formula & symmetry & case & functional & result \\
\hline
orthorhombic Gd$_2$O$_5$Zr & #62 & temperature: 300 & Boltzmann equation in the hybrid HSE06 & average phonon linewidth as a percentage of frequency at 300 K from a BTE calculation at the HSE06 level 2.79 %; κ$_C$/(κ$_P$ + κ$_C$) at 300 K (phonon BTE, HSE06) 10.22 % \\
tetradymite-type Sb$_2$SeTe$_2$ & - & temperature: 300 & Boltzmann equation in the hybrid HSE06+D3 & average phonon linewidth as a percentage of frequency at 300 K from a BTE calculation at the HSE06 level 2.49 %; κ$_C$/(κ$_P$ + κ$_C$) at 300 K (phonon BTE, HSE06) 5.88 % \\
monoclinic HHoS$_2$ & #11 & - & Boltzmann equation in the hybrid HSE06 & average phonon linewidth as a percentage of frequency at 300 K from a BTE calculation at the HSE06 level 33.44 % \\
EuMnSbF & P4/nmm & temperature: 300 & Boltzmann equation in the hybrid HSE06 & average phonon linewidth as a percentage of frequency at 300 K from a BTE calculation at the HSE06 level 2.30 %; κ$_C$/(κ$_P$ + κ$_C$) at 300 K (phonon BTE, HSE06) 3.30 % \\
orthorhombic Al$_4$BaO$_7$ & #62 & temperature: 300 & Boltzmann equation in the hybrid HSE06 & average phonon linewidth as a percentage of frequency at 300 K from a BTE calculation at the HSE06 level 3.05 %; κ$_C$/(κ$_P$ + κ$_C$) at 300 K (phonon BTE, HSE06) 31.45 % \\
BiZrRuO6 & P312 & temperature: 300 & Boltzmann equation in the hybrid HSE06 & average phonon linewidth as a percentage of frequency at 300 K from a BTE calculation at the HSE06 level 6.10 %; κ$_C$/(κ$_P$ + κ$_C$) at 300 K (phonon BTE, HSE06) 32.09 % \\
tetragonal ordered Mg$_{0.2}$Hg$_{0.8}$Te & #119 & temperature: 300 & Boltzmann equation in the hybrid HSE06 & average phonon linewidth as a percentage of frequency at 300 K from a BTE calculation at the HSE06 level 4.78 % \\
tetragonal Cu$_4$MnSe$_4$ & #121 & temperature: 300 & Boltzmann equation in the hybrid HSE06 & average phonon linewidth as a percentage of frequency at 300 K from a BTE calculation at the HSE06 level 4.11 %; κ$_C$/(κ$_P$ + κ$_C$) at 300 K (phonon BTE, HSE06) 4.93 % \\
monoclinic HfO$_9$V$_3$ & #9 & - & Boltzmann equation in the hybrid HSE06 & average phonon linewidth as a percentage of frequency at 300 K from a BTE calculation at the HSE06 level 9.31 % \\
barium tetragermanate-type BaO$_9$Si$_4$ & #150 & temperature: 300 & Boltzmann equation in the hybrid HSE06 & average phonon linewidth as a percentage of frequency at 300 K from a BTE calculation at the HSE06 level 0.83 %; κ$_C$/(κ$_P$ + κ$_C$) at 300 K (phonon BTE, HSE06) 11.04 % \\